* FeIn17Mo3O36 (P1): r2SCAN meta-GGA bulk modulus 163 GPa
* Th₅SbTe₄ (P4/mmm, #123): r2SCAN+rVV10 bulk modulus 90 GPa
* AcCu₃ (P6₃/mmc, #194): r2SCAN meta-GGA bulk modulus 67 GPa
* Zr₄Os₂C (Fd3̄m, #227): r2SCAN meta-GGA bulk modulus 194 GPa
* Hf₅NiSb₃ (P6₃/mcm, #193): r2SCAN meta-GGA bulk modulus 131 GPa
* Hf₂WO₆ (C2/m, #12): r2SCAN+U+rVV10 bulk modulus 217 GPa
* Hg8Cd15NbSe16S8 (P1): r2SCAN+rVV10 bulk modulus 55 GPa
* Na₂NiH₄ (I4/mmm, #139): r2SCAN meta-GGA bulk modulus 44 GPa
* CaLaMgTaO6 (P21): r2SCAN+rVV10 bulk modulus 158 GPa
* Sc₂Au₂Tl (P4/mbm, #127): r2SCAN+rVV10 bulk modulus 104 GPa
* Ba₅V₃O₁₂F (P6₃/m, #176): r2SCAN+rVV10 bulk modulus 70 GPa
* CuIn₁₅Sb₈P₈ (C2, #5): r2SCAN+rVV10 bulk modulus 57 GPa
* Pr2Ni2In (P4/mbm): r2SCAN meta-GGA bulk modulus 74 GPa
* EuErTe₂ (R3̄m, #166): r2SCAN+rVV10 bulk modulus 55 GPa
* Ca₄HfN₄ (P1̄, #2): r2SCAN+rVV10 bulk modulus 97 GPa
* Cs₅Hg₁₉ (I4/m, #87): r2SCAN+rVV10 bulk modulus 22 GPa